- monoclinic hafnium dioxide (space group P2$_{1}$/c), zirconium-copper pair (Zr$_{Hf}$–Cu$_{i}$), charge +2, spin 1/2, about C1 symmetry, nucleus: Hf with 7 O at 2.04 to 2.23 Å and 1 Cu at 2.55 Å, 2.55 Å from the atom with the most spin, the higher in isotropic coupling's size of 2 such: DD-PBE0 on HSE06 geometries (remark: hardly checked against measurements for such a metal; the isotropic part lacks core polarization) Hf-177 isotropic HFCC -5.48 MHz, ¹⁷⁷Hf anisotropic hyperfine parameter b (A∥ = a + 2b) -0.31 MHz